Density: theory against experiment

FeB-type YbAg: expt.: 8.75 g/cm³ (low-temperature form, FeB type, X-ray density, X-ray diffraction) | calculated: r²SCAN 9.26 g/cm³
CoP3 (Im-3): expt.: 4.407 g/cm³ (x-ray); 4.41 g/cm³ (skutterudite, 298 K, X-ray density) | calculated: r²SCAN+rVV10 4.46 g/cm³; GGA-PBE 4.383 g/cm³; HSE 4.5 g/cm³; r²SCAN 4.44 g/cm³; r²SCANh 4.48 g/cm³
hohmannite (Fe2O(SO4)2·8H2O) (P-1): expt.: 2.255 g/cm³ (hohmannite, measured specific gravity); 2.2 g/cm³ (hohmannite, triclinic, specific gravity of mineral); 2.28 g/cm³ (hohmannite, X-ray cell) | calculated: r²SCAN+U+rVV10 2.35 g/cm³
V2WO6 (P42/mnm): expt.: 6.64 g/cm³ (trirutile, powder, X-ray density); 6560 kg/m³, or 6.56 g/cm³ | calculated: GGA-PBEsol 6.88 g/cm³; r²SCAN+U+rVV10 6.65 g/cm³; GGA-PBE 6.68 g/cm³; HSE 6.66 g/cm³; r²SCAN 6.69 g/cm³
BiSeI (Pnma): expt.: 7.16 g/cm³ (298 K, X-ray) | calculated: HSEsol 7.09 g/cm³; r²SCAN 6.548 g/cm³; vdW-DF3-opt2 7.06 g/cm³; optB86b-vdW 7.01 g/cm³; DFT-LDA 7.507 g/cm³
beta-CaP2O6: expt.: 2.872 g/cm³ (monoclinic, crystalline polyphosphate fibre) | calculated: r²SCAN 2.86 g/cm³
MoS2 (P63/mmc): expt.: 5.024 g/cm³; 5060 kg/m³, or 5.06 g/cm³ (hexagonal, 298 K); 4.9 g/cm³ (given as specific gravity); 4.9982 g/cm³ (molybdenite, 299 K, X-ray diffraction) | calculated: HSE06+D3 5.33 g/cm³; r²SCAN+rVV10 4.5 g/cm³; r²SCAN 4.66 g/cm³; DFT-LDA 5.21 g/cm³; r²SCAN+D4 4.48 g/cm³
cubic MoC (Fm-3m): expt.: 9.15 g/cm³ (fcc) | calculated: r²SCAN 8.65 g/cm³; GGA-PBE 8.61 g/cm³; GGA-PBEsol 8.811 g/cm³; DFT-LDA 8.916 g/cm³
Mg5Tl2 (Ibam): expt.: 5.43 g/cm³ (Mg5Ga2 type, powder, X-ray density) | calculated: r²SCAN 5.48 g/cm³
Y2Se3 (Fddd): expt.: 5.13 g/cm³ | calculated: HSE06+D3 5.04 g/cm³; GGA-PBE 4.7 g/cm³; r²SCAN 4.73 g/cm³; HSE 4.74 g/cm³; r²SCAN+rVV10 4.82 g/cm³
Tb3CuSnS7 (P63): expt.: 5.79 g/cm³ (hexagonal, calculated from X-ray cell) | calculated: r²SCAN 5.7 g/cm³
B1 AgBr: expt.: 6.48 g/cm³ (298 K); 6.44 g/cm³ (cubic); 6.47 g/cm³ (single crystal, 293 K) | calculated: HSE06+D3 6.72 g/cm³; r²SCAN 6.443 g/cm³; GGA-PBEsol 6.831 g/cm³; HSE 6.29 g/cm³; GGA-PBE 6.266 g/cm³